The band of the skeletal bend at CH bonded to two C and Ru (mixed with the antisymmetric Ru-C stretch of CH bonded to two C and Ru; the higher in wavenumber of 2 such; one mode per cell) at the reacting site after the step Ru(chd)(CO)3 → Ru(chd)(CO)2* + CO (chd = 1,3-cyclohexadiene) on Q³ α-cristobalite SiO$_2$(101) surface (4.9 SiOH nm⁻²) (1.6 nm² surface cell) was studied in DFT (PBEsol) (remark: not checked against measurements; the product may have lower forms), where its integrated IR absorption intensity per cell, polarised along the surface normal equals 0.2 km/mol.